Within PET-MAD-S 1.6 (machine-learned potential), Al<sub>3</sub>GaNb<sub>2</sub> (R-3m) (remark: without LO-TO splitting) is found to have a highest Γ-point phonon frequency of 555 cm⁻¹.
Within r2SCAN, HfTi3C2Se2 (P3m1) is found to have a lattice parameter along the a axis of 3.317 Å, a c-axis lattice parameter of 11.81 Å, a crystal density of 7.436 g/cc and a mean nearest-neighbour distance of 2.315 Å.
Ca2Rh (Pnma) was studied in r2SCAN, where its mean atomic volume equals 25 Å³ per atom.
Li<sub>2</sub>RbBrCl<sub>2</sub> (Immm) (+0.8% uniaxial strain along [010]) was studied in HSE06, where its distance from Rb to its farthest first-shell neighbor equals 3.471 Å.
Within SevenNet-l3i5 (machine-learned potential), Sn<sub>2</sub>PbBaO<sub>6</sub> (R32) is found to have a mean atomic volume of 14 Å³ per atom.
Within PET-OMat-S (machine-learned potential), Ge-I is found to have a polycrystalline shear modulus in the Voigt-Reuss-Hill approximation of 41.73 GPa, a polycrystalline Young's modulus (Hill) of 100.1 GPa, an elastic tensor component C<sub>11</sub> of 95.86 GPa, an elastic tensor component C<sub>12</sub> of 35.36 GPa, an elastic tensor component C<sub>44</sub> of 51.77 GPa and a VRH Poisson's ratio of 0.200. In the lab, it shows a shear modulus of 56.6 GPa (diamond, isotropic polycrystal average), a Young's modulus of 131.9 GPa (298 K), a C11 of 124 GPa (diamond, 298 K, ultrasound), a C12 of 48.3 GPa (single crystal, 298 K, adiabatic), a C44 of 66.7 GPa (diamond, 298 K) and a Poisson's ratio of 0.27 (diamond, 300 K).
Within HSE06+D3(BJ), XeC2O4F2 (C2/m) (at 1 GPa) is found to have a conduction-band effective mass of 1.94 m₀.
Within r2SCAN, V<sub>2</sub>Er (P6/mmm) is found to have a Fermi-surface average of v<sub>F</sub> of 2.770 10⁵ m/s, a spin polarization ratio near the Fermi energy of -7.91 % and a largest local magnetic moment (spin contribution) of 2.827 μB.
Y<sub>3</sub>N<sub>2</sub> (R-3m) was studied in PBEsol, where its mean density of states in a window of roughly ±0.2 eV centred on E<sub>F</sub> equals 0.643 states/eV per atom.
Within PET-MAD-S 1.6 (machine-learned potential), Mg<sub>2</sub>C (Fm-3m) (-2.25% biaxial strain in the (001) plane) is found to have an energy relative to the unstrained structure of 12.15 meV per atom and a mean in-plane stress σ<sub>∥</sub> (positive = tensile) of -6.749 GPa.
Within r2SCAN, Pt<sub>2</sub>TaSe<sub>4</sub>STe (Cm) is found to have a mean density of states in a window of roughly ±0.2 eV centred on E<sub>F</sub> of 0.413 states/eV per atom.
Within r2SCAN, Pt<sub>4</sub>Ir<sub>3</sub>Mo (I4/mmm) is found to have a crystal density of 20.22 g/cc, a mean nearest-neighbour distance of 2.734 Å, a lattice parameter along the a axis of 3.895 Å, a c-axis lattice parameter of 15.72 Å and an Ir-site bond length averaged over the 12 nearest neighbours of 2.771 Å.